Crystal; Symmetry; Case; Method; Volume per atom [Å³/atom]
cubic Al3Sn; No. 221; -; r2SCAN+D3(BJ); 18.5
Pd4SnBi; F-43m; -; r2SCAN+SOC; 18.5
cubic HfZn7; No. 225; -; GGA-PBEsol; 15.4
Sc3Sb2Te; P-3m1; -; HSE12; 25.2
trigonal Sn3SSe2Te3; No. 156; -; rVV10; 28.7
orthorhombic Sn3S2Se; No. 71; -; PET-MAD-S 1.6 (machine-learned potential); 25.6
hexagonal WRu3Co2; No. 187; -; GGA-PBEsol; 12.9
monoclinic Mo3WO12; No. 8; -1.2% (001) biaxial strain; r2SCAN+SOC; 14.0
cubic MgIn3O; No. 221; -; GGA-PBEsol; 21.9
trigonal Rb2YScS4; No. 164; -; PET-OMat-S (machine-learned potential); 26.2
WPtS2Se2; C2/m; -; vdW-DF3-opt2; 20.3
PtCoO2; R-3m; at 15 GPa; GGA-PBEsol; 9.6